Co3PtGeSi3 (R3), neutral antisite Co on the Pt sublattice, 32-site supercell | GGA-PBE | electronic density of states near the Fermi level (within about 0.4 eV): 0.394 states/eV per atom
Rb2SnBrCl5 (I4mm) | GGA-PBE | D_calc: 3.090 g cm⁻³ | mean nearest-neighbor separation: 2.772 angstrom | unit-cell edge length a: 7.470 angstrom | cell length c: 10.53 angstrom | mean Cl NN distance: 2.477 angstrom | mean Br NN distance: 2.633 angstrom
(110) D03 triiron silicide surface, film thickness 7.8 Å | GGA-PBEsol | calculated band gap E_g: 0.00 eV; vs expt.: bulk Fe3Si (Fm-3m): band gap = 0 eV (metallic, no gap)
SiC (R3m), neutral Si vacancy, under -1% of biaxial strain in the (111) plane, 54-atom cell | GGA-PBE | average outward displacement of the defect's nearest neighbors: 0.175 angstrom | max. displacement of host atoms: 0.198 angstrom
GeTiO3 (R-3) | rev-vdW-DF2 | volume per atom: 14.1 A^3/atom
InGa2Al3P6 (Cm), Zn substituting for Ga (site 2 of 2), 1 in 6 | GGA-PBEsol | unit-cell edge length a: 14.51 angstrom | unit-cell edge length b: 3.883 angstrom | cell length c: 9.302 angstrom | average of the 4 shortest interatomic distances from the doping site: 2.348 angstrom | change in cell volume per atom: -0.289 %
(001) beta-TaNO surface, film thickness 5.1 Å | GGA-PBE | CBM depth below vacuum: 4.87 eV
BiSbS3 (Pnma) | PET-MAD-S 1.6+D3(BJ) (machine-learned potential) | ΔH_f: -0.46 eV atom⁻¹
Nb2Si3C5 (Imm2) | r2SCAN+rVV10 | volume per atom: 11.8 A^3/atom
(010) AuCdSn8 surface (C222), film thickness 11.8 Å | GGA-PBEsol | mean nearest-neighbor separation: 2.845 angstrom | distance between the top and bottom atomic planes of the slab: 8.768 angstrom | shortest interatomic distance: 2.759 angstrom
TiSn4S10 (C2/m) | PBE+D3(BJ) | CBM effective mass: 1.42 m_e
(110) bcc indium surface, film thickness 8.1 Å | GGA-PBE | work function: 3.90 eV; vs expt.: In (I4/mmm): work function = 4.1 eV (approximate)
BiSbTe3 (P21/m), two-dimensional crystal, 2 ML | HSE06@PBE | ionisation energy: 4.87 eV
2H graphite (carbon), neutral H interstitial, 36-site supercell | B3LYP | calculated E_gap (HOMO-LUMO): 0.000 eV | net spin magnetic moment per cell: 1 Bohr magnetons | largest local magnetic moment (spin contribution): 0.080 Bohr magnetons
(11-20) SnSiC2 surface (R3m), film thickness 6.6 Å | GGA-PBEsol | ionisation energy: 5.05 eV
HgAl2S4 (I41/amd), Tl atom occupying a Hg lattice site, site fraction 1/4 | GGA-PBE (remark: doubtful) | substitutional energy: 0.65 eV
L10 AgPd (P4/mmm) | GGA-PBE | polycrystalline transverse sound velocity: 1.899 km/s | Debye temperature from elastic wave velocities: 249.8 K
RuCuAl4 (R-3m) | GGA-PBEsol | ΔH_f: -0.24 eV atom⁻¹
(010) RbTlTe surface (Pnma), film thickness 7.7 Å | BLYP+D3(BJ) | CBM depth below vacuum: 2.22 eV
Si5C2Ge3 (Cm) | GGA-PBE | electronic density of states near the Fermi level (within about 0.4 eV): 0.159 states/eV per atom
C54 titanium digermanide | r2SCAN+D3(BJ)-ATM | ΔH_f: -0.43 eV atom⁻¹
(11-20) rhombohedral lithium niobate surface (R3c), film thickness 5.1 Å | r²SCAN | E_surf: 1.02 J/m2
Sr4TeSe3 (Pm-3m) | GGA-PBEsol | ΔH_f: -1.95 eV atom⁻¹
ZnCr2O2Se2 (Cm), neutral Cr vacancy defect (site 3 of 3), 28-site supercell | GGA-PBEsol (remark: doubtful: the moment doesn't fit the electron count, so bands are partly filled on this k-mesh) | net spin magnetic moment per cell: 18.55 Bohr magnetons | largest local magnetic moment (spin contribution): 2.299 Bohr magnetons
(10-10) TiCoSi surface (P-62m), film thickness 20.9 Å | MACE-MPA-0 (machine-learned potential) | E_surf: 2.71 J/m2
(010) Pb2Bi2Te5 surface (Cm), film thickness 9.5 Å | PET-OMAD-S (machine-learned potential) | E_surf: 0.21 J/m2
YInScAlN4 (Cm) | GGA-PBE | average distance d_avg from In to the 4 nearest atoms: 2.178 angstrom | average distance d_avg from Y to the 4 nearest atoms: 2.216 angstrom
K2S3 (Cmc21), (100) surface, 10.7 Å film | GGA-PBEsol | mean nearest-neighbor separation: 2.493 angstrom | distance between the top and bottom atomic planes of the slab: 10.32 angstrom | shortest interatomic distance: 2.061 angstrom
Si2N2O (Cmc21), neutral N vacancy, 30-atom cell, from the pure elements | r²SCAN (remark: doubtful) | E_form: 6.04 eV
TaTi3N4 (P-3m1) | GGA-PBE | electronic density of states near the Fermi level (within about 0.4 eV): 0.606 states/eV per atom
(0001) Li2AgP surface (P63/mmc), film thickness 7.7 Å | PW91 | ionisation energy: 2.10 eV
Sb3GaSe4Te2, neutral Sb vacancy defect (site 1 of 3) in a sheet, 20-site supercell | GGA-PBEsol (remark: doubtful) | work function: 5.15 eV